r2SCAN0 predicts that CaLu5Sc5SiO18 in Pc, No. 7 has a calculated bandgap of 5.88 eV. r2SCAN+rVV10 predicts that Sb3AsS4Br3Cl in P1, No. 1 has an atomic volume of 26.4 Å³ per atom. r²SCAN predicts that the (100) surface of Zr4Ge2Bi in Cmce has a surface energy γ of 0.65 J/m². r²SCAN predicts that NaRuO3 in R-3, No. 148 has a G of 38 GPa and a Young's modulus of 100 GPa. r²SCAN predicts that the (0001) facet of 312 MAX phase Hf3SnC2 has an adsorption energy of the undissociated H2O molecule with the r²SCAN meta-GGA of -0.83 eV. r²SCAN gives BeZrI6 in Cm, No. 8 a magnetization M of 0.00 Bohr magnetons per atom. r2SCAN+rVV10 gives the (10-11) surface of LaGe2 in P6/mmm a vacuum work function of 3.87 eV. r²SCAN gives Vac_O^{0} in Sr2CoRuO6 in P4/mbm, No. 127 (μ_O at the O-rich limit) a formation energy of 1.98 eV. r²SCAN predicts that the (010) facet of InN in Pnnm, No. 58 has an E_vac − E_VBM of 5.16 eV. DD-r2SCANH with spin-orbit coupling predicts that K2TaNbO6 in P4mm, No. 99 has an offset of the lowest direct gap above the band gap computed with DD-r²SCANH of 0.80 eV. r²SCAN predicts that Tb13Mg45Si in R3m, No. 160 has a compression modulus of 43 GPa. r2SCANh gives Ba23HfN8F24 in Cm, No. 8 a calculated Eg^SOC of 1.33 eV, a density ρ of 5.13 g/cm³ and a decomposition energy (negative if stable) of 87 meV per atom. r2SCAN+rVV10 gives half-Heusler ZrPtSn a density ρ of 10.47 g/cm³, a decomposition energy (negative if stable) of -252 meV per atom and a cohesive energy (E_coh) of 6.34 eV/atom. r²SCAN predicts that the (110) facet of Sc2AgZn in P4/mmm, No. 123 has a surface energy γ of 1.37 J/m². r²SCAN predicts that the (02-21) facet of Mg2Ni3Ga in R-3m, No. 166 (spin polarisation off) has a vacuum work function of 4.17 eV. r²SCAN gives ScZr3C3N in P4/mmm, No. 123 an atomic volume of 12.7 Å³ per atom.